First-principles data

According to HSE06, Bi2Sb2C3H6Te5Cl2 in P-1 has a calculated direct gap Eg^dir of 0.78 eV.